We ran PBE+D3 on In$_2$Al$_5$P$_7$ (I$\bar{4}$m2) and found that its electron band mass is 0.37 m_e.
We ran GGA-PBEsol on YSc$_2$InN$_4$ (I$\bar{4}$m2) and found that its electron band mass is 0.28 m_e.
We ran GGA-PBEsol on PtVGeSi (Pm) and found that its cell volume per atom is 15 Å³/atom.
We ran LDA on Nb$_3$AsP$_2$ (Cm) (Cm ordering, 25% unlike pairs) (remark: doubtful: it includes the strain energy of another functional's geometry) and found that its formation energy per atom is -1.0 eV per atom.